First-principles data

crystal  space group  case  method  result
SnZnCu2SSe3  P1  lead atom occupying a tin lattice site, substitution level 1/4  DFT (r2SCAN)  a-axis lattice constant 5.642 angstrom; lattice parameter b 5.649 angstrom; unit-cell parameter c 6.902 angstrom; mean dopant–neighbour distance over the 4 closest atoms 2.679 angstrom; ΔV_atom/V_atom 1.024 %
MgYPd  -  (001) film, about 13 Å thick (on the ordered crystal's own axes)  DFT (PBEsol)  a-axis lattice constant 4.169 angstrom; lattice parameter b 7.079 angstrom; average nearest-neighbor distance 2.755 angstrom; vertical distance between the top and bottom atoms 11.26 angstrom